PBEsol+U gives a neutral missing fluorine atom (site 6 of 8) in Co3 F8 Li4 O1 [Cm, monoclinic] (48-atom cell) a theoretical widest gap near the Fermi level of 0.938 eV and a theoretical gap between filled and empty levels of 0.938 eV.
r²SCAN predicts that the neutral carbon self-interstitial in C3 Si2 Sn1 [I-4m2, tetragonal] (30-atom cell) has a theoretical widest gap near the Fermi level of 0.282 eV and a theoretical gap between filled and empty levels of 0.000 eV.
r²SCAN gives Bi3 N8 V3 [Pm, monoclinic] a theoretical widest gap near the Fermi level of 0.502 eV and a theoretical gap between filled and empty levels of 0.502 eV.
HSEsol predicts that a neutral missing oxygen atom (site 1 of 5) in Nb1 O5 Ta1 [Immm, orthorhombic] (42-atom cell) (remark: doubtful: the moment doesn't fit the electron count, so bands are partly filled on this k-mesh) has a theoretical widest gap near the Fermi level of 3.001 eV, a theoretical gap between filled and empty levels of 0.000 eV, a net spin moment of the cell of 1.51 μB and a largest spin moment on one atom of 0.201 μB.
r²SCAN predicts that C2 Si1 Ti1 [P3m1, trigonal] has a theoretical widest gap near the Fermi level of 1.393 eV and a theoretical gap between filled and empty levels of 1.393 eV.
DFT-LDA gives a neutral Cu interstitial in tetragonal WO3 [P4/ncc] (32-atom cell) a theoretical widest gap near the Fermi level of 0.257 eV and a theoretical gap between filled and empty levels of 0.000 eV. Measurements on undoped WO3 (P21/c) find a band gap of 2.7 eV.
HSE predicts that a sheet of GaS has a theoretical widest gap near the Fermi level of 3.270 eV and a theoretical gap between filled and empty levels of 3.270 eV.
GGA-PBE gives Al1 Ga1 La2 O6 [I4/m, tetragonal] a theoretical widest gap near the Fermi level of 3.405 eV and a theoretical gap between filled and empty levels of 3.405 eV.
rev-vdW-DF2 predicts that magnesium on the scandium site in Ge2 S5 Sc2 [P-3m1, trigonal] (1 in 8) has a theoretical widest gap near the Fermi level of 0.992 eV and a theoretical gap between filled and empty levels of 0.000 eV.
SCAN gives a sheet of Sb4SSe2Te3 a theoretical widest gap near the Fermi level of 0.785 eV and a theoretical gap between filled and empty levels of 0.785 eV.
HSE06@PBE gives indium on the aluminum site (site 1 of 3) in Al5 B2 P7 [Cm, monoclinic] (1 in 10) a theoretical widest gap near the Fermi level of 1.540 eV and a theoretical gap between filled and empty levels of 1.540 eV.
PBE0@PBE predicts that a neutral missing sulfur atom (site 1 of 3) in Ga8 S3 Se5 [P3m1, trigonal] (48-atom cell) (remark: doubtful: the step to a band edge, which was taken from another method's bands, may not hold here) has a theoretical widest gap near the Fermi level of 1.826 eV and a theoretical gap between filled and empty levels of 1.826 eV.
GGA-PBE gives germanium on the nitrogen site (next to 4 Y) in Br1 C1 N3 Y2 [Cmmm, orthorhombic] (1 in 12) a theoretical widest gap near the Fermi level of 0.672 eV and a theoretical gap between filled and empty levels of 0.430 eV.
PBEsol0 gives Al1 N6 Sc5 [P2/m, monoclinic] a theoretical widest gap near the Fermi level of 1.806 eV and a theoretical gap between filled and empty levels of 1.806 eV.
HSE predicts that Ta substituting for Zr (site 2 of 2) in Zr2GeSiO8 [I-4] (1 in 4) has a theoretical widest gap near the Fermi level of 3.443 eV, a theoretical gap between filled and empty levels of 1.924 eV, a net spin moment of the cell of 1 μB and a largest spin moment on one atom of 0.773 μB.
rev-vdW-DF2 gives Mo1 Te8 W3 [P-6m2, hexagonal] a theoretical widest gap near the Fermi level of 0.746 eV and a theoretical gap between filled and empty levels of 0.746 eV.
HSE predicts that the neutral oxygen self-interstitial in La1 O6 Sc2 Y1 [R3, rhombohedral] (30-atom cell) has a theoretical widest gap near the Fermi level of 5.425 eV and a theoretical gap between filled and empty levels of 5.425 eV.
RPBE gives indium on the germanium site (site 2 of 3) in Ge3 Si7 [Cm, monoclinic] (11.1% In) (remark: doubtful: the k-points may have missed a band edge, or a crossing of bands) a theoretical widest gap near the Fermi level of 0.405 eV. In the lab, Si0.7Ge0.3 (alloy, amorphous) shows an optical gap of 1.55 eV (film, hydrogenated (a-Si1-xGex:H), glow discharge).
GGA-PBEsol gives indium on the silicon site (site 6 of 6) in Ge1 Si1 [P1, triclinic] (1 in 24) a theoretical widest gap near the Fermi level of 0.214 eV and a theoretical gap between filled and empty levels of 0.000 eV. Experimentally, Si0.5Ge0.5 (alloy, amorphous) has an optical gap of 1.43 eV (film, hydrogenated a-Si,Ge:H, about 50 at.% Ge, magnetron sputtered, Tauc plot).
GGA-PBE predicts that cadmium on the sodium site in Cr1 Na1 O2 [C2/m, monoclinic] (1 in 8) has a theoretical widest gap near the Fermi level of 0.769 eV and a theoretical gap between filled and empty levels of 0.074 eV.
rVV10 predicts that a neutral missing germanium atom in a sheet of Ge1 Sb2 Se2 Te2 (28-atom cell) has a theoretical widest gap near the Fermi level of 0.621 eV and a theoretical gap between filled and empty levels of 0.621 eV.
HSE06@PBE gives Ge2 N4 Si1 [Cc, monoclinic] a theoretical widest gap near the Fermi level of 4.127 eV and a theoretical gap between filled and empty levels of 4.127 eV.
PBEsol+D3(BJ) gives Ge1 O8 Si3 [C2, monoclinic] a theoretical widest gap near the Fermi level of 4.849 eV and a theoretical gap between filled and empty levels of 4.849 eV.
r²SCAN gives Ge substituting for Al in InGaAlAs3 [Pmm2] (1 in 4) a theoretical widest gap near the Fermi level of 0.599 eV and a theoretical gap between filled and empty levels of 0.000 eV.